Computed values

Within r2SCAN+SOC, C8H7NO4S (space group P-1) is found to have a spin splitting ΔE_VB of 0.00 meV, a linear spin-splitting coefficient for holes of 0.00 eV Å, a spin-splitting energy ΔE (CB) of 0.00 meV and a coefficient α of the linear-in-k spin splitting in the conduction band of 0.00 eV Å.
K5OIBr2 (space group Immm) was studied in r2SCAN+SOC, where its spin splitting ΔE_VB equals 0.00 meV, its linear spin-splitting coefficient for holes equals 0.00 eV Å, its spin-splitting energy ΔE (CB) equals 0.00 meV and its coefficient α of the linear-in-k spin splitting in the conduction band equals 0.00 eV Å.
Within r2SCAN+SOC, C15H11NO3 (space group #2) is found to have a spin splitting ΔE_VB of 0.00 meV, a linear spin-splitting coefficient for holes of 0.00 eV Å, a spin-splitting energy ΔE (CB) of 0.00 meV and a coefficient α of the linear-in-k spin splitting in the conduction band of 0.00 eV Å.
Within r2SCAN+SOC, Rb3Pb2PaO6 (space group P-3m1) is found to have a spin splitting ΔE_VB of 0.00 meV, a linear spin-splitting coefficient for holes of 0.00 eV Å, a spin-splitting energy ΔE (CB) of 0.00 meV and a coefficient α of the linear-in-k spin splitting in the conduction band of 0.00 eV Å.
C2H5N4O3PZn (space group #14) was studied in r2SCAN+SOC, where its spin splitting ΔE_VB equals 0.00 meV, its linear spin-splitting coefficient for holes equals 0.00 eV Å, its spin-splitting energy ΔE (CB) equals 0.00 meV and its coefficient α of the linear-in-k spin splitting in the conduction band equals 0.00 eV Å.
Zn2CuCa2As3 (space group #194) was studied in r2SCAN+SOC, where its spin splitting ΔE_VB equals 0.00 meV, its linear spin-splitting coefficient for holes equals 0.00 eV Å, its spin-splitting energy ΔE (CB) equals 0.00 meV and its coefficient α of the linear-in-k spin splitting in the conduction band equals 0.00 eV Å.
Within r2SCAN+SOC, SnAg2BaSeS3 (space group #1) is found to have a spin splitting ΔE_VB of 0.00 meV, a spin-splitting energy ΔE (CB) of 0.00 meV and a coefficient α of the linear-in-k spin splitting in the conduction band of 0.08 eV Å.
Within r2SCAN+SOC, K2Mo2O3(O2)4·4H2O (space group P-1) is found to have a spin splitting ΔE_VB of 0.00 meV, a linear spin-splitting coefficient for holes of 0.00 eV Å, a spin-splitting energy ΔE (CB) of 0.00 meV and a coefficient α of the linear-in-k spin splitting in the conduction band of 0.00 eV Å.
Within r2SCAN+SOC, Li4Sr3Ge2N6 (space group C2/m) is found to have a spin splitting ΔE_VB of 0.00 meV, a linear spin-splitting coefficient for holes of 0.00 eV Å, a spin-splitting energy ΔE (CB) of 0.00 meV and a coefficient α of the linear-in-k spin splitting in the conduction band of 0.00 eV Å.
AuRb2Sb (space group #63) was studied in r2SCAN+SOC, where its spin splitting ΔE_VB equals 0.00 meV, its linear spin-splitting coefficient for holes equals 0.00 eV Å, its spin-splitting energy ΔE (CB) equals 0.00 meV and its coefficient α of the linear-in-k spin splitting in the conduction band equals 0.00 eV Å.
Rb2ZnSnCl6 (space group P1) was studied in r2SCAN+SOC, where its spin splitting ΔE_VB equals 0.00 meV, its linear spin-splitting coefficient for holes equals 0.05 eV Å, its spin-splitting energy ΔE (CB) equals 7 meV and its coefficient α of the linear-in-k spin splitting in the conduction band equals 0.09 eV Å.
Ba2InPaO6 (space group Fm-3m) was studied in r2SCAN+SOC, where its spin splitting ΔE_VB equals 0.00 meV, its linear spin-splitting coefficient for holes equals 0.00 eV Å, its spin-splitting energy ΔE (CB) equals 0.00 meV and its coefficient α of the linear-in-k spin splitting in the conduction band equals 0.00 eV Å.
Within r2SCAN+SOC, C6H7NO2S (space group Pc) is found to have a spin splitting ΔE_VB of 0.00 meV and a spin-splitting energy ΔE (CB) of 0.00 meV.
CaBi2O6Te (space group #146) was studied in r2SCAN+SOC, where its spin splitting ΔE_VB equals 0.00 meV and its spin-splitting energy ΔE (CB) equals 510 meV.
Within r2SCAN+SOC, K2CaSi2O8C (space group #182) is found to have a spin splitting ΔE_VB of 0.00 meV and a spin-splitting energy ΔE (CB) of 0.00 meV.
Within r2SCAN+SOC, Hg2TlCs3Br8 (space group #164) is found to have a spin splitting ΔE_VB of 0.00 meV, a linear spin-splitting coefficient for holes of 0.00 eV Å, a spin-splitting energy ΔE (CB) of 0.00 meV and a coefficient α of the linear-in-k spin splitting in the conduction band of 0.00 eV Å.
Within r2SCAN+SOC, Pb3Fr2O6 (space group #12) is found to have a spin splitting ΔE_VB of 0.00 meV, a linear spin-splitting coefficient for holes of 0.00 eV Å, a spin-splitting energy ΔE (CB) of 0.00 meV and a coefficient α of the linear-in-k spin splitting in the conduction band of 0.00 eV Å.
Within r2SCAN+SOC, C12H5N5O2S6 (space group #2) is found to have a spin splitting ΔE_VB of 0.00 meV, a linear spin-splitting coefficient for holes of 0.00 eV Å, a spin-splitting energy ΔE (CB) of 0.00 meV and a coefficient α of the linear-in-k spin splitting in the conduction band of 0.00 eV Å.
Within r2SCAN+SOC, PaLaN2Se (space group #107) is found to have a spin splitting ΔE_VB of 0.00 meV, a linear spin-splitting coefficient for holes of 0.09 eV Å, a spin-splitting energy ΔE (CB) of 96 meV and a coefficient α of the linear-in-k spin splitting in the conduction band of 0.40 eV Å.
Within r2SCAN+SOC, CsRb3P2O7 (space group C2/m) is found to have a spin splitting ΔE_VB of 0.00 meV, a linear spin-splitting coefficient for holes of 0.00 eV Å, a spin-splitting energy ΔE (CB) of 0.00 meV and a coefficient α of the linear-in-k spin splitting in the conduction band of 0.00 eV Å.
Within r2SCAN+SOC, BaMgBe2F8 (space group C2/m) is found to have a spin splitting ΔE_VB of 0.00 meV, a linear spin-splitting coefficient for holes of 0.00 eV Å, a spin-splitting energy ΔE (CB) of 0.00 meV and a coefficient α of the linear-in-k spin splitting in the conduction band of 0.00 eV Å.
YCsTe4 (space group #125) was studied in r2SCAN+SOC, where its spin splitting ΔE_VB equals 0.00 meV, its linear spin-splitting coefficient for holes equals 0.00 eV Å, its spin-splitting energy ΔE (CB) equals 0.00 meV and its coefficient α of the linear-in-k spin splitting in the conduction band equals 0.00 eV Å.
C20H26N4O6 (space group P-1) was studied in r2SCAN+SOC, where its spin splitting ΔE_VB equals 0.00 meV, its linear spin-splitting coefficient for holes equals 0.00 eV Å, its spin-splitting energy ΔE (CB) equals 0.00 meV and its coefficient α of the linear-in-k spin splitting in the conduction band equals 0.00 eV Å.
Within r2SCAN+SOC, K2(N3)Cl (space group P4/mbm) is found to have a spin splitting ΔE_VB of 0.00 meV, a linear spin-splitting coefficient for holes of 0.00 eV Å, a spin-splitting energy ΔE (CB) of 0.00 meV and a coefficient α of the linear-in-k spin splitting in the conduction band of 0.00 eV Å.
potassium tetraselenoantimonate (space group #161) was studied in r2SCAN+SOC, where its spin splitting ΔE_VB equals 7 meV, its linear spin-splitting coefficient for holes equals 0.13 eV Å and its spin-splitting energy ΔE (CB) equals 0.00 meV.
Within r2SCAN+SOC, C5H4ClNO2 (space group #14) is found to have a spin splitting ΔE_VB of 0.00 meV, a linear spin-splitting coefficient for holes of 0.00 eV Å, a spin-splitting energy ΔE (CB) of 0.00 meV and a coefficient α of the linear-in-k spin splitting in the conduction band of 0.00 eV Å.
Within r2SCAN+SOC, Sr2CdSnCl8 (space group P2/m) is found to have a spin splitting ΔE_VB of 0.00 meV, a linear spin-splitting coefficient for holes of 0.00 eV Å, a spin-splitting energy ΔE (CB) of 0.00 meV and a coefficient α of the linear-in-k spin splitting in the conduction band of 0.00 eV Å.
LaSr2SbO6 (space group #148) was studied in r2SCAN+SOC, where its spin splitting ΔE_VB equals 0.00 meV, its linear spin-splitting coefficient for holes equals 0.00 eV Å, its spin-splitting energy ΔE (CB) equals 0.00 meV and its coefficient α of the linear-in-k spin splitting in the conduction band equals 0.00 eV Å.
Within r2SCAN+SOC, SrGa2O(BO3)2 (space group R32) is found to have a spin splitting ΔE_VB of 1 meV and a spin-splitting energy ΔE (CB) of 0.00 meV.
C9H14CdN3NaO10 (space group P-1) was studied in r2SCAN+SOC, where its spin splitting ΔE_VB equals 0.00 meV, its linear spin-splitting coefficient for holes equals 0.00 eV Å, its spin-splitting energy ΔE (CB) equals 0.00 meV and its coefficient α of the linear-in-k spin splitting in the conduction band equals 0.00 eV Å.
Within r2SCAN+SOC, Ba2Cu2HfS5 (space group C2/m) is found to have a spin splitting ΔE_VB of 0.00 meV, a linear spin-splitting coefficient for holes of 0.00 eV Å, a spin-splitting energy ΔE (CB) of 0.00 meV and a coefficient α of the linear-in-k spin splitting in the conduction band of 0.00 eV Å.
Within r2SCAN+SOC, Cd2K3Cl2F5 (space group #139) is found to have a spin splitting ΔE_VB of 0.00 meV, a linear spin-splitting coefficient for holes of 0.00 eV Å, a spin-splitting energy ΔE (CB) of 0.00 meV and a coefficient α of the linear-in-k spin splitting in the conduction band of 0.00 eV Å.